First-principles data

With r2SCAN+rVV10//rev-vdW-DF2, we obtain for CO2 adsorbed on Si-terminated HfSi(210) (axes b < c < a) (remark: the same calculation in rev-vdW-DF2 missed its lab check) a surface binding energy of the adsorbate, Eb (negative if bound) of -1.51 eV and a ΔEf (vs. H2O(g), CH4(g), H2(g)) of 0.82 eV.

Calculations on the H_i–Hf_Y center in cubic yttrium(III) oxide (charge 0, C1 symmetry, local vibrational mode: the 3rd highest of 3) with DFT (r2SCAN) yield a fractional contribution of the defect's hydrogen atom to the kinetic energy of the mode of 0.94 and a vibration angle of the defect's H atom from a ⟨111⟩ direction of 5 deg.

With r2SCAN+rVV10, we obtain for the band of the antisymmetric N-H stretch of NH2 bonded to Si (one mode per cell) at the reacting site after the step N-H* + Hf(NMe2)4 → N-Hf(NMe2)3* + HNMe2 on β-phase Si3N4 (0001) surface with areal densities of 6.0 NH2/nm² and 6.0 NH/nm² (1.5 nm² per periodic cell) (remark: such values missed their lab check in r2SCAN+rVV10; the product may have lower forms) a band position (harmonic approximation) of 3571 1/cm, an anharmonic frequency (Morse estimate) of 3412 1/cm and a ν̃_harm with H replaced by ²H of 2630 1/cm.

With optB88-vdW//rev-vdW-DF2, we obtain for *CH3CH2C → *CH3CHC + *H on the Si/Ti-terminated Ti5Si3(0001) facet (remark: the same calculation in rev-vdW-DF2 missed its lab check; the program warned about an electronic state; the barrier may be too low, as DFT didn't follow the whole path) a barrier height from the adsorbed reactant to the transition state of 0.82 eV.

With transition-state theory with Eckart tunneling on CCSD(T)//ωB97X-D3(BJ), we obtain for the oxidative addition reaction Rh(acac)(g) + HF(g) → RhH(acac)F(g) (acac: acetylacetonate) (remark: the same calculation in ωB97M-V missed its lab check on rates; a ground state's spin is unsure; needs a change of spin, so may be far slower; another path, which needs no crossing of spins, may set the rate; may be far slower at low pressure; its basis overbinds saddles with such heavy atoms, so the barrier is probably too low) a log10(k∞/cm³ molecule⁻¹ s⁻¹) at 100 °C on the singlet surface of -11.5, a log10(k∞/cm³ molecule⁻¹ s⁻¹) at 200 °C on the singlet surface of -11.9, a log10(k∞/cm³ molecule⁻¹ s⁻¹) at 300 °C on the singlet surface of -12.2 and a log10(k∞/cm³ molecule⁻¹ s⁻¹) at 400 °C on the singlet surface of -12.3.

With ωB97M-V/SMD//B3LYP-D4, we obtain for the aqueous cleavage of the Si-N bond of Si(OSi(OH)3)(OH)2-NHSiH3 (a cluster model of nitride with silica on it) by HO2⁻ (keeping its O-O bond) (associative attack at 1 molar etchant, with 3 more water molecules included explicitly) (remark: this method missed its lab check; ωB97M-V's Si-N barriers are far below those from measured etch rates) an activation free energy at 25 °C (largest rise from the reactants or any earlier minimum) of 41.3 kJ mol⁻¹, a log10 of the Eyring rate constant per bond (s⁻¹) at 25 °C and 1 M etchant of 5.6 and an Eyring log(k2/M⁻¹ s⁻¹) per bond at 25 °C and infinite dilution of 9.0.

With DFT (r2SCAN), we obtain for an O atom (bonded to 4 Ga; to 3 Ga without the defect; 2.60 Å from the defect) at an O vacancy holding two H (charge +2; as one H on metal and a hydroxyl; the missing O was bonded to 3 Ga; nearest metals Ga at 1.8 Å, Ga at 1.8 Å, Ga at 2.3 Å, Ga at 2.9 Å and Ga at 3.3 Å) in Ga2O3 (amorphous) (remark: such values missed their lab check; a learned potential made the glass) a ¹⁷O quadrupolar coupling constant C_Q of -3.74 MHz and a quadrupole asymmetry parameter η of 0.39.

With HISS, we obtain for Zr_Sc in C-type scandium(III) oxide (Sc site with O coordination number 6 and average bond distance 2.12 Å, supercell moment 1 μB for charge 0, 0 μB for charge -1) (remark: one charge is never the lowest (negative U); such values missed their lab check) a luminescence band width at 0 K for capture of a hole by the defect with charge -1 of 0.58 eV.

Calculations on breakdown of COH already adsorbed on Al/Ru-terminated RuAl(110) into OH* and adsorbed C with harmonic transition-state theory on r2SCAN+rVV10//rev-vdW-DF2 (remark: the same calculation in rev-vdW-DF2 missed its lab check on barriers; the slab's lower magnetic state isn't used) yield a 200 °C forward rate constant, log10(k/s⁻¹) of 3.2, a 300 °C forward rate constant, log10(k/s⁻¹) of 4.9, a 400 °C forward rate constant, log10(k/s⁻¹) of 6.0 and a log10 kb (s⁻¹ per site, unit coverages) at 300 °C of -0.6.

With r2SCAN+rVV10, we obtain for the short-circuited Ru/wz-AlN/Ru heterostructure with all layers (0001)-oriented (8 cation planes thick, hcp Ru strained to fit the film, abrupt single-domain model, with 1 N added for each outermost cation at its top interface, polarized away from the top interface, planes counted from the interface that the polarization points away from) (remark: not checked against measurements) a layer-averaged cation Bader charge (cation layer 7) of 2.40 e and a layer-averaged cation Bader charge (cation layer 8) of 2.28 e.

With RPBE//rev-vdW-DF2, we obtain for the reaction Rh(MeCp)* + O* → Rh* + cyclo[C(CH3)(O)CHCHCHCH]* on Rh(100) (remark: a ligand is bound by another atom than usual; an adsorbate's ring lies on the surface, and has nearly left its metal; the saddle is only one stage's, and another may be higher; DFT didn't follow the whole path) a barrier height from the separately adsorbed reactants of 1.46 eV.

Calculations on an N atom (in C2H8NOSn; bonded to H, 2 C and Sn; donating an H bond to O) of the adsorbed product of the step (O)2Sn(NMe2)2* + H2O → (O)2Sn(NMe2)(OH)* + HNMe2 (earlier: Sn(NMe2)4 binds at O-H and loses NMe2 as HNMe2, then the grafted group loses NMe2 as HNMe2 to another O-H) on rutile SnO2(110) bearing terminal and bridging OH at 4.7 and 4.7 nm⁻² respectively (areal coverage of 0.78 per square nanometer) with r2SCAN ΔSCF on r2SCAN+rVV10 geometries (remark: its lab check passed, but had no case like this; one NMe2 had taken a further hydrogen beforehand, which the equation doesn't show; the product may have lower forms) yield a N 1s core-level binding energy (CLBE, from the surface's pre-adsorption vacuum level, aligned to one measured peak) of 405.59 eV.

With r2SCAN-D4/SMD//B3LYP-D4, we obtain for the aqueous cleavage of the Ge-Ge bond of GeH2(GeH3)-GeH3 (a cluster model of germanium) by water (4 further explicit waters, in pure water, direct path with no adduct) (remark: this method missed its lab check; ωB97M-V's barriers for Ge and SiGe are far above those from measured etch rates) an activation free energy at 25 °C (largest rise from the reactants or any earlier minimum) of 160.5 kJ mol⁻¹ and a per-bond log10 TST rate (rate in s⁻¹) in water alone at T = 25 °C of -15.3.

Calculations on the reaction Y-O-H* + Zr(NMe2)4 → Y-O-Zr(NMe2)3* + HNMe2 (next cycle's ligand exchange; following O-H* + YCp3 → O-Y(C5H5)2* + CpH and then O-Y(C5H5)2* + H2O → O-Y(C5H5)(OH)* + CpH and then O-Y(C5H5)(OH)* + H2O → O-Y(OH)2* + CpH; the grafted Y is bonded to three O and one OH of the surface) on α-cristobalite SiO2(101) with a single-silanol surface concentration of 4.9 × 10¹⁴ cm⁻² (A_cell = 1.63 nm²) with RPBE//r2SCAN+rVV10 (remark: not checked against measurements; a surface group had already gained or lost an atom, unlike in the equation; the starting fragment isn't quite the equation's) yield a reactant Ead (negative for exothermic adsorption) of -0.32 eV, an E_rxn (non-interacting reactants to non-interacting products) of -0.61 eV, a ΔE_rxn from separated reactants to products still adsorbed on the surface of -0.81 eV and a volatile by-product desorption energy of 0.20 eV.

With HISS, we obtain for the F_O–Ba_Hf center in monoclinic hafnium dioxide (O site with Hf coordination number 3 and average bond distance 2.08 Å, supercell moment 1 μB for charge -2, 0 μB for charge -3) (remark: it has rearranged away from the named sites; one charge is never the lowest (negative U); such values missed their lab check) a vertical photoionisation energy for electron release from charge state -3 of 1.21 eV.

With r2SCAN+rVV10, we obtain for the band of the umbrella of CH3 bonded to C (mixed with the wag of CH2 bonded to C and N; 2 modes per cell) at the reacting site before the step O-H* + O-SiH2(NEt2)* → (O)2SiH2* + HNEt2 (earlier: SiH2(NEt2)2 binds at O-H and loses NEt2 as HNEt2) on amorphous InGaZnO4 surface carrying 6.9 × 10¹⁴ OH/cm² (1.2 nm² per periodic cell) (remark: one small patch, and a learned potential made the glass) a participation of the named motion in the band of 79 %.

With r2SCAN+rVV10, we obtain for GaN (10-10) slab with every top Ga bonded to one F and every top N to one H, after 1.0 N/nm² were exchanged, each N for 3 F (0.99 nm² slab cell) (remark: a rebuilt layer, which a real surface needn't reach; from a provisional projection) a mean F-Ga ICOHP for added F bonded to 1 Ga of -6.85 eV and a mean fluorine–gallium bond order (ICOBI) for added fluorine bound to 1 Ga of 0.66.

With ωB97X-D3(BJ), we obtain for the gas-phase reaction SiCl(CH3)3 + SiH3NHSiH3 → Si(CH3)3(N(SiH3)2) + HCl (second reactant: a molecular model of an imide bridge; surface modeled: silicon nitride) a ΔS of reaction at 1 bar and 298 K of -29.7 J/(mol K).

With ωB97M-V//r2SCAN+rVV10, we obtain for the reaction Zr* + 4 F* + H2(g) → Zr vacancy + ZrHF3(g) + HF(g) at a top Zr atom (originally bonded to 6 F) on amorphous-phase ZrF4 (1.39 nm² slab cell) (remark: r2SCAN+rVV10 missed its lab check on which materials etch; one site of one small amorphous model) an energy of the overall reaction per atom removed of 5.09 eV.

Calculations on an O atom (bonded to 2 O) of intact adsorbed O3 on bare (100)-oriented germanium surface with asymmetric dimers in a primitive (2×2) pattern (areal coverage of 0.78 per square nanometer) with r2SCAN on r2SCAN+rVV10 geometries (remark: at best metastable, as a reacted form is lower; less sure, as electrons probably drifted into a level that the hole pulls down) yield a final-state partial charge on O from Bader analysis, including the charge of the core hole of -0.01 e and a Bader electron gain ΔN of the adsorbate in response to core ionization (overestimates the transferred charge) of 0.57.

Calculations on the gas-phase dissociative electron attachment e⁻ + WCl5(NMe3) → WCl5⁻ + NMe3 with PBE0-D3(BJ)//ωB97X-D3(BJ) (remark: not checked against measurements) yield a thermochemical onset at 0 K of -2.26 eV.

Calculations on Ge at the site of an aluminum dangling bond with three N neighbours, near the interface of Si3N4 grown on the polar faces of Al0.25Ga0.75N (0.7 Å into Al0.25Ga0.75N from its metal-face (0001) plane, which forms interface 1 with Si3N4) with TASK (remark: one site in one model; the defect moves or rebonds away from this site; the same calculation in HSE06 missed its lab check) yield an ε(+2/+1) − E_VBM, Al0.25Ga0.75N of 0.74 eV.

Calculations on an ordered monolayer of the phosphonic acid C6H7O3P (R-PO(OH)2 → RPO3H* + ½ H2, R = phenyl) on unmodified rhenium (0001) (2-molecule cell, 3.81 molecules/nm²) with rev-vdW-DF2 (remark: this kind of calculation missed its lab check) yield a ML thickness (top atom of uncoated substrate to top atom of film, leaving out H) of 7.3 Å.

With RPBE on r2SCAN geometries, we obtain for the tellurium recoil atom in antimony tritelluride (tetradymite, 140-atom cell, T = 0 K, lattice relaxed with r2SCAN+rVV10, knock-on atom with 3 Sb neighbours, launched along [0.93 -1 0.07 -0.01], 36° from pointing straight at a bonded neighbour, 1.8 Å miss distance from the Sb atom 2.4 Å ahead, one MD trajectory, recoil energy 8.29 eV) (remark: not checked against measurements) a highest potential energy of any trajectory frame, referenced to the ideal crystal of 6.21 eV.

Calculations on the reaction Co(iPr-amd)2* → Co(CH3CH(CH3)NC(CH3)NC(CH3)CH3)(iPr-amd)* + H* on Co/Si-terminated CoSi(100) precovered with 14.1 Si per nm² (1.56 nm² cell, iPr-amd: N,N'-diisopropylacetamidinate) with r2SCAN+rVV10//rev-vdW-DF2 (remark: the same calculation in rev-vdW-DF2 missed its lab check on clean surfaces' barriers; the surface itself rearranges; DFT didn't follow the whole path; the slab's lower magnetic state isn't used; may be bound too weakly, as this method favours another spin) yield a barrier height from the adsorbed reactant to the transition state of 1.49 eV and an ETS − E(gas-phase reactant) of -0.19 eV.

With binary-encounter-Bethe (BEB) theory on G0W0 levels//ωB97X-D3(BJ), we obtain for gaseous SnFCl2 (name: dichlorofluorotin) (remark: this method missed its lab check) a peak electron-impact TICS of 11.2 Å².

Calculations on an O atom (bonded to 2 In, 1 Ga and 1 Zn at 1.89 to 2.31 Å) in amorphous 2:1:3 indium-gallium-zinc oxide (no defects, quench #4) with LAK on r2SCAN geometries (remark: such values missed their lab check; a learned potential made the glass) yield a ¹⁷O quadrupolar coupling constant C_Q of 2.08 MHz.

Calculations on the cleavage of the Si–O bond in the cluster model Si(NH2)2(OH)–OSiH3 of silicon oxynitride by two HF in water (3 additional explicit water molecules, 1 M preassociated etchant, associative pathway) with LC-ωPBE-D3(BJ)/SMD//B3LYP-D4 (remark: this method missed its lab check; the change with temperature is unreliable; probably overstates the barrier, as another protonated group would leave first) yield a log10 of the per-bond transition state theory rate in s⁻¹ at 80 °C with 1 M preformed etchant complex of 0.4.

Calculations on [WO2(C2H2O3)(OH)2]2- (solvent: water) (octahedral, singlet, ligand bound by 1 alcohol O and 1 carboxyl O; ligand, in any protonation state: glycolate) with B3LYP-D4/C-PCM with 12 explicit outer waters yield an average of the W–O(alcohol) bond lengths of 2.099 Å, an average bond distance between W and the carboxyl O of the ligand of 2.271 Å, an average W–O distance to the oxo ligands of 1.758 Å, a mean W–OH bond distance of 1.978 Å, a number of hydrogen bonds donated to outer-sphere water molecules of 2 and a H-bond count with outer waters (solute as acceptor) of 8.

With DFT (r2SCAN), we obtain for Mo interstitial in a-TeO2 (charge +2 e, most stable site in each amorphous cell, cell-averaged) (remark: this method missed its lab check; a learned potential made the glass) a shortest interatomic distance from Mo of 1.74 Å.

Calculations on the ligand transfer F* + Si(CH3)3(NMe2) → NMe2* + SiF(CH3)3, which hands NMe2 to a top Al atom (originally bonded to 5 F) on α-AlF3(01-12) at the pentacoordinated surface site (1.92 nm² slab cell) with r2SCAN+rVV10 (remark: this method missed its lab check on barriers; the product has a lower form) yield an overall activation barrier including product desorption (maximum energy increase from any state to a subsequent one) of 2.60 eV.

With rev-vdW-DF2, we obtain for C2H2(ads) → CHC(ads) + H(ads) on C54-TiSi2(131) (Si/Ti termination, a < b < c) (remark: not checked against measurements) a reaction energy with each species adsorbed separately of 0.58 eV.